Simulation summary

Ti2PtNiCu2Al2 [P-4m2] | SCAN | formation energy: -0.76 eV per atom
CdCsCuSe₂ [Cmme] | PBEsol | mean electron effective mass: 0.25 electron masses
Ti2TaAlC2 [P3m1] | r2SCAN | density of states within about 0.4 eV of the Fermi level: 0.313 states/eV per atom
Al₂MgO₆Zr [P-3m1] | r2SCAN (remark: doubtful) | mean electron effective mass: 5.21 electron masses
CsCuK₄O₂Se [P4/mmm], +1.5% uniaxial strain along [001], other dimensions held | HISS | calculated band gap: 3.06 eV
ordered MgCuAs₀.₇₅P₀.₂₅ [I4mm] | MACE-MPA-0 (machine-learned potential) | shear modulus (Hill average): 32.85 GPa | Young's modulus (Hill average): 87.39 GPa | highest zone-centre vibration of the computed cell: 267.9 cm⁻¹ | energy of mixing from MgCuAs and MgCuP in the P4/nmm structure: 3.366 meV/atom | Poisson's ratio (Hill average): 0.330 | longitudinal speed of sound in a polycrystal: 5.021 km/s
CuGaRhTi [F-43m], +2.4% biaxial strain in the (111) plane, other dimensions held | PET-OMat-S (machine-learned potential) (remark: without LO-TO splitting) | highest zone-center phonon frequency: 210 cm⁻¹
ordered CsBa₀.₂₅Sr₀.₇₅Bi [I-42m] | r2SCAN | lowest optical phonon at the zone centre (negative if imaginary): 25.18 cm⁻¹
InSbO3 [Pna21] | SevenNet-l3i5 (machine-learned potential) | volume: 18.7 Å³ per atom
AsIn₆NP₄ [P3m1], at 2 GPa | optPBE-vdW (remark: without LO-TO splitting) | highest zone-center phonon frequency: 473 cm⁻¹
epsilon-bismuth trioxide, -1.5% biaxial strain in the (100) plane | r2SCAN | energy relative to the unstrained cell: 2.414 meV/atom | mean in-plane stress, positive in tension: -1.457 GPa
L12 TiPd3 [Pm-3m], -0.75% biaxial strain in the (111) plane | HISS (remark: without LO-TO splitting) | highest zone-center phonon frequency: 235 cm⁻¹